Simulation summary

Within DFT-HSE06, interstitial carbon near the 4H-SiC(1-100)/SiO<sub>2</sub> interface (0.6 Å inward from interface 2 in amorphous SiO<sub>2</sub>, bonded to 1 O + 1 Si at q = +2 and to 3 Si at q = -2) (remark: one site in one model; includes a wider rearrangement of the stack; its rebonding leaves an atom further out short of a bond; the defect moves or rebonds away from this site; this method missed its lab check) is found to have an effective correlation energy U (charge -1) of 0.68 eV.
O interstitial defect in amorphous InGaZnO<sub>4</sub> (at a site where it rests at charge 0 as a peroxide ion, with O bonded to Ga at 2.04 Å, Zn at 2.16 Å, In at 2.27 Å, and O bonded to Ga at 2.06 Å, Ga at 2.15 Å, In at 2.42 Å) was studied in HSE06 (relaxed in HSE06) (remark: a learned potential made the glass; not checked against measurements, and a related check on crystals missed; one site in one model; includes a lasting rearrangement of the glass; a lower form of another sort isn't counted), where its effective correlation energy U equals -0.93 eV.
a Si vacancy near the interface of nitrided SiO2 on Si0.75Ge0.25(110) strained to Si (8.5 Å deep in Si<sub>0.75</sub>Ge<sub>0.25</sub> from interface 1, site coordinated by 3 Ge and 1 Si) was studied in HISS (remark: one site in one model; the same calculation in HSE06 missed its lab check), where its effective correlation energy U (charge +1) equals 0.26 eV, its effective correlation energy U (charge 0) equals 0.56 eV, its effective correlation energy U (charge -1) equals 0.43 eV and its effective correlation energy U (charge -2) equals 0.23 eV.
interstitial C near the interface of amorphous Al2O3 on amorphous InGaZn4O7 (1.3 Å into the amorphous Al2O3 from interface 2, bonded to 2 O + 1 Zn at charge +2, bonded to 1 Al + 1 In + 2 O at charge 0) was studied in DFT-r2SCAN (remark: one site in one model; includes a wider rearrangement of the stack; not converged with the cell's size; its depth differs with its charge; the same calculation in HSE06 missed its lab check), where its effective correlation energy U (charge +1) equals -0.68 eV.
Within TASK, a near-interface V_Ga at Al<sub>2</sub>SiO<sub>5</sub>/GaN(0001) (depth 3.5 Å in GaN, interface 1 = Ga-polar (0001) GaN meeting Al<sub>2</sub>SiO<sub>5</sub>, 4 N nearest neighbours) (remark: one site in one model; the defect moves or rebonds away from this site; includes a wider rearrangement of the stack; not converged with the cell's size; the same calculation in HSE06 missed its lab check) is found to have an effective correlation energy U (charge +2) of 0.90 eV and an effective correlation energy U (charge +1) of -0.29 eV.
the O interstitial near the interfaces of a ZrO<sub>2</sub>/SiO<sub>2</sub>/Si(001) gate stack (2.4 Å into the amorphous SiO2 from interface 3, the second interface of SiO2 with ZrO2, bonded to 2 Si at charge 0, bonded to 2 Si at charge -2) was studied in DFT-r2SCAN (remark: one site in one model; the defect moves or rebonds away from this site; not converged with the cell's size; the same calculation in HSE06 missed its lab check), where its effective correlation energy U (charge -1) equals -0.66 eV.
an O vacancy near the interface of amorphous ZrO2 on amorphous SiO2 (1.4 Å into the amorphous SiO2 from interface 2, at a site bonded to 2 Si + 1 Zr) was studied in TASK (remark: one site in one model; the same calculation in HSE06 missed its lab check), where its effective correlation energy U (charge +1) equals -0.65 eV.
an interstitial O defect in the near-interface region of an amorphous HfO<sub>2</sub>/monolayer MoS<sub>2</sub> stack (0.1 Å into the monolayer MoS2 from interface 2, bonded to 3 Hf at charge +2, bonded to 3 Hf at charge -2) was studied in HSE06+D3(BJ) (remark: one site in one model; includes a wider rearrangement of the stack; the defect moves or rebonds away from this site; this method missed its lab check), where its effective correlation energy U (charge +1) equals -1.02 eV.
Within TASK, an As-vacancy defect near the interface of pseudomorphically strained In<sub>0.5</sub>Ga<sub>0.5</sub>As on InP(001) (9.6 Å deep in In<sub>0.5</sub>Ga<sub>0.5</sub>As from interface 2, site coordinated by 2 Ga and 2 In) (remark: one site in one model; not converged with the cell's size; the same calculation in HSE06 missed its lab check) is found to have an effective correlation energy U (charge 0) of 0.00 eV and an effective correlation energy U (charge -1) of 0.41 eV.
Within DFT-HSE06, the O<sub>2</sub> interstitial in amorphous Ga-Zn oxide with a cation ratio of Ga:Zn = 1:1 (averaged over sites bordering voids) (remark: a learned potential made the glass; not checked against measurements, and a related check on crystals missed) is found to have an effective correlation energy U of 0.06 eV.
Within TASK, an Al vacancy near the interface of SiO<sub>2</sub> on the polar faces of Al<sub>0.25</sub>Ga<sub>0.75</sub>N (interface 1 (SiO<sub>2</sub> against metal-polar (0001) Al<sub>0.25</sub>Ga<sub>0.75</sub>N), 5.8 Å into Al<sub>0.25</sub>Ga<sub>0.75</sub>N, bonded to 4 N) (remark: one site in one model; the defect moves or rebonds away from this site; not converged with the cell's size; an unsure charge correction; a broken-symmetry spin state; the same calculation in HSE06 missed its lab check) is found to have an effective correlation energy U (charge +2) of -0.44 eV.
Within r2SCAN+rVV10, an interstitial O defect in the near-interface region of an amorphous SiO<sub>2</sub>/monolayer MoS<sub>2</sub> stack (7.8 Å inward from interface 2 in amorphous SiO<sub>2</sub>, bonded to 1 O + 1 Si at q = 0 and to 2 Si at q = -2) (remark: one site in one model; the same calculation in HSE06 missed its lab check) is found to have an effective correlation energy U (charge -1) of -0.04 eV.